Simulation summary

r²SCAN+rVV10 run on one Au atom on free-standing monolayer h-BN with a single B vacancy whose 3 rim atoms are replaced by O, where it lands finished: Bader charge on the Au atom = -0.11 e, Hirshfeld atomic spin moment, Au = 0.81 μB, N↑ − N↓ = 1 μB, nearest-neighbor Au–N distance = 2.38 angstrom
r²SCAN-D4/SMD//B3LYP-D4 run on wet-etch reaction in which liquid water breaks the Ge-Ge bond of germanium modeled as a Ge(GeH₃)₃-GeH₃ cluster, neat H₂O, 3 added explicit H₂O, direct route other than the lowest-lying one located, no intermediate adduct (remark: this method missed its lab check; ωB97M-V's barriers for Ge and SiGe are far above those from measured etch rates) finished: Gibbs free energy barrier at 25 °C (largest rise from the reactants or any preceding minimum) = 189.3 kJ/mol
B3LYP-D4/C-PCM run on Ge-Ge scission by HF₂⁻(aq) (Ge model cluster: GeH(GeH₃)F-GeH₃), 3 added explicit waters, c(etchant) = 1 mol/L, along the associative path (remark: this method missed its lab check; ωB97M-V's barriers for Ge and SiGe are far above those from measured etch rates) finished: free energy rise between the two structures that determine the ωB97M-V barrier (25 °C) = 149.6 kJ/mol
RPBE//rev-vdW-DF2 run on CO adsorbate on Si-terminated RhSi(011) with the MnP structure (lattice axes b < a < c) (remark: the same calculation in rev-vdW-DF2 missed its lab check on binding energies) finished: Gibbs adsorption energy within the harmonic approximation at 200 °C and 10 Pa = 0.37 eV, Gibbs adsorption energy within the harmonic approximation at 300 °C and 10 Pa = 0.60 eV, Gibbs adsorption energy within the harmonic approximation at 400 °C and 10 Pa = 0.84 eV
r²SCAN-D4//ωB97X-D3(BJ) run on gas-phase dissociative ionization e⁻ + ZnCl(hfac) → Zn(hfac)⁺ + Cl + 2 e⁻, hfac: hexafluoroacetylacetonato (remark: not checked against measurements) finished: 0 K thermochemical threshold energy = 12.39 eV
r²SCAN+rVV10 run on rutile TiO2 with 2 Gd for Ti and 1 O vacancy in 16 formula units, lowest arrangement found, stress-free, space group P1 (remark: not checked against measurements; the rutile cell is partly reconstructed; the rutile cell can't hold a distortion that may lower it) finished: average bond length d_av of Ti = 1.929 angstrom, shortest nearest-neighbour bond length at Ti sites = 1.759 angstrom, ECN of Ti = 5.3, maximum displacement d_max of Ti from its ideal site = 0.51 angstrom, average bond length d_av of Gd = 2.265 angstrom, shortest nearest-neighbour bond length at Gd sites = 2.180 angstrom
LAK on r²SCAN geometries run on low-density non-crystalline InGaZnO₄ (mass density 4.75 g/cm³), In atom (with a share of the trapped electrons; neighbours O at 2.03, 2.12 and 2.18 Å; nearest metal Ga at 2.83 Å; 3.03 Å from the defect) at interstitial H (charge -1; as a hydroxyl; nearest metals Ga at 2.6 Å, In at 2.9 Å, In at 3.0 Å, Ga at 3.8 Å and Zn at 3.8 Å) (remark: such values missed their lab check, which had only other elements; a learned potential made the glass; metals trap two of the electrons, and in HSE06 such forms are almost never as stable as charge +1) finished: C_Q(¹¹⁵In) = -239 MHz, quadrupolar asymmetry parameter η_Q = 0.84
DFT (LDA) run on rutile TiO₂, (110) film at +1% biaxial strain, space group Imma, the ideal rutile cell's axes a ≤ b, single domain at 0 K and fixed strain (remark: the same calculation in r2SCAN+rVV10 missed its lab check; undoped rutile TiO2 comes out much too soft) finished: smallest eigenvalue of the static dielectric tensor = 144, second-largest eigenvalue of the total (electronic + ionic) dielectric tensor = 217, highest principal value of the static permittivity tensor = 680
DFT (LDA) run on BaZrO₃ perovskite, (001) layer biaxially strained by -1%, I4/mcm space group, pseudocubic a axis no longer than b (remark: not checked against measurements) finished: length of lattice vector a = 4.104 angstrom, b-axis lattice constant = 4.104 angstrom, lattice parameter c = 4.184 angstrom, volume per formula unit = 70.47 Å^3, mean octahedron–anion–octahedron bond angle = 170.2 degrees
LAK on r²SCAN geometries run on amorphous In-Ga-Zn oxide (In:Ga:Zn = 1:4:1), Ga atom (bonded to 4 O at 1.81 to 1.89 Å) (the lower in coupling of 2 such), defect-free, quenched sample 2 (remark: such values missed their lab check; a learned potential made the glass) finished: C_Q (e²qQ/h) of ⁷¹Ga = -13.8 MHz
r²SCAN+rVV10 run on initially bare Mo(100), after adsorbing 15.2 N per nm², reaction N(g) → N(surface), 0.79 nm² cell (remark: this method missed its lab check; a rebuilt layer, which a real surface needn't reach; r2SCAN+rVV10's magnetism here may be an artefact) finished: cumulative average reaction energy up to this coverage, starting from zero = -6.39 eV
rev-vdW-DF2 run on substitutional Cu at a site 4.6 Å below the W(100) surface finished: Δz of Cu from the topmost clean-surface atoms (positive outward) = -4.67 angstrom, Cu displacement from the ideal lattice site = 0.03 angstrom, nearest-neighbor Cu–W distance = 2.73 angstrom, Cu Bader charge = -0.23 e, maximum atomic displacement d_max in the host = 0.08 angstrom
RPBE//r²SCAN+rVV10 run on hydroxylated α-cristobalite SiO₂(101) with 4.9 single silanols per nm², reaction O-Hf(C5H5)(NMe2)2* + H2O2 → O-Hf(C5H5)(NMe2)(OOH)* + HNMe2 (co-reactant's ligand exchange; following O-H* + HfCp(NMe2)3 → O-Hf(C5H5)(NMe2)2* + HNMe2; the grafted Hf is bonded to one O of the surface), 1.63 nm² simulation cell (remark: not checked against measurements) finished: E_ads of the unreacted molecule (negative = bound) = -0.23 eV, ΔE_rxn from the separated reactants to the separated products = -0.87 eV, reaction energy from separated reactants to separated products, best site found = -1.05 eV, reaction energy to the adsorbed product state, referenced to the separated reactants, before desorption = -0.41 eV, E_des of the gaseous product = -0.46 eV
DFT-HSE06 run on AlSb [F-43m], P on Al's site, with the pure elements as reservoirs (remark: not checked against measurements) finished: energy of defect formation with the Fermi level at the gap centre = 2.35 eV, equilibrium charge state for a mid-gap Fermi level = 0.00 e, formation energy at the VBM for charge state +2 = 1.29 eV, formation energy at the VBM for charge state +1 = 1.62 eV, formation energy at the VBM for charge state 0 = 2.35 eV, formation energy at the VBM for charge state -1 = 3.95 eV
LAK run on tetragonal LaNiAsO [No. 129], crystal structure from r2SCAN finished: average carrier speed at the Fermi level = 5.26 ×10⁵ m/s
r²SCAN+rVV10 run on adsorbed GaCl₃ on fluorinated bixbyite-phase In₂O₃(111) with an F density of 10.1 nm⁻², non-dissociative adsorption, θ = 0.56 nm⁻² (remark: one of several forms of this termination; a bond of the surface opens) finished: shortest adsorbate–surface Cl–In distance = 2.68 angstrom, shortest adsorbate–surface Ga–F distance = 1.85 angstrom, largest change in Ga–Cl bond distance upon adsorption = 0.104 angstrom
ωB97M-V//ωB97X-D3(BJ) run on gas-phase DI process e⁻ + C₂F₅CH=CH₂ → 2e⁻ + CH₂CHCF₂CF₂⁺ + F, parent molecule: 3,3,4,4,4-pentafluoro-1-butene finished: 0 K thermochemical threshold energy = 13.64 eV
PBE0-D3(BJ)//ωB97X-D3(BJ) run on ScCl₂(C₂H₄)⁺ formation from gas-phase ScCl₃(C₂H₄) (e⁻ + ScCl₃(C₂H₄) → ScCl₂(C₂H₄)⁺ + Cl + 2e⁻) (remark: not checked against measurements) finished: 0 K thermochemical threshold energy = 11.57 eV
DFT-HSE06 run on 4H-SiC, Sc on the Si site (Sc_Si), k configuration on the Si sublattice, M(q = 0) = 1 μ_B, M(q = -1) = 0 μ_B (remark: from an extrapolated curve; such barriers missed their lab check, and real ones can be far lower) finished: classical barrier to hole trapping by the defect in charge state -1, from configuration-coordinate curves = 0.02 eV
DFT-r2SCAN run on zincblende Al₀.₆₇Sc₀.₃₃N with 4.17% of the cations replaced by Be and 4.17% of the anions by O, zero stress, one Al₃₀Sc₁₆Be₂N₄₆O₂ special quasirandom structure (SQS) (remark: not checked against measurements) finished: relative energy with respect to the wurtzite phase = 105.7 meV per formula unit
LAK + Landauer transport run on Mo-site S in the (112)[1-10] symmetric tilt GB of MoSi₂ (C11b), 2.44 solutes per nm² of boundary (remark: the same calculation in r2SCAN missed its lab check on pure metals' clean boundaries; the functionals differ widely on the added resistance; may not be converged; sensitive to the cell, as the crystal has few channels) finished: excess specific resistance relative to the clean boundary = 0 fΩ m², specific resistance (resistance × area) = 16.3 fΩ m², mean electron reflectivity = 65.5 %, Landauer conductance per unit area = 0.04011 ×10¹⁵ S/m²
ωB97M-V/SMD//B3LYP-D4 run on the aqueous cleavage of the Zr-O bond of Zr(OH)2F-OZr(OH)3 (a cluster model of ZrO2) by HF, 3 further explicit waters, etchant at 1 mol/L, a path on which the metal first binds the new group (remark: this method missed its lab check; includes the metal's uptake of water; the metal may hold too few waters; forms with a further bridge, which can be much lower, were left out) finished: Gibbs free energy of the reactant complex relative to the separated reactants at 25 °C = -73.8 kJ/mol, ΔG at 25 °C from the separated reactants to the first transition state (Zr–F bond formation with hydrogen transfer) = -38.1 kJ/mol, ΔG(INT) relative to isolated reactants (bond unbroken, new metal-bound group other than H₂O, T = 25 °C) = -94.1 kJ/mol, relative free energy of TS2 at 25 °C (Zr-O cleavage, separated reactants taken as zero) = -83.9 kJ/mol, Gibbs free energy of the product complex relative to the separated reactants at 25 °C = -98.3 kJ/mol
RPBE//rev-vdW-DF2 run on conversion of adsorbed AlH₃Br and adsorbed ScBr₂ into adsorbed AlH₂Br and adsorbed ScHBr₂ on Al/Sc-terminated Al₃Sc(111) (remark: a lower minimum lies just before the saddle; further bonds break past the saddle) finished: E_act vs. separately adsorbed reactants = 0.11 eV
r²SCAN+rVV10 run on HfF₄ on an initially clean (111) surface of Cu₂O, non-dissociative adsorption, θ = 0.81 nm⁻² (remark: distant slab atoms move, so it may depend on the cell's size; the surface is metastable, as it has a lower form) finished: shortest adsorbate–surface Hf–O distance = 2.06 angstrom, shortest adsorbate–surface F–Cu distance = 1.91 angstrom, largest change in Hf–F bond distance upon adsorption = 0.154 angstrom